DFT (PBEsol) gives a (010)-oriented surface of In$_{3}$PAsSb (space group Cm) (film thickness 8.7 Å) an electron affinity of 3.91 eV. DFT (LDA) predicts that a two-dimensional crystal of rhombohedral WS$_{2}$ (5L) (remark: doubtful) has an electron affinity of 4.19 eV.